Calculated properties

baddeleyite-type hafnium oxide, N at the O position (N_O), O_3c site, charge state q = -1
functional: r2SCAN
d(N–O) to the closest O atom: 2.59 Å
bond-stretching force constant k between N and its nearest O neighbor: 5.1 eV/Å²
2nd shortest N-O interatomic distance around N: 2.61 Å
N–O stretching force constant for the 2nd nearest O atom: 5.0 eV/Å²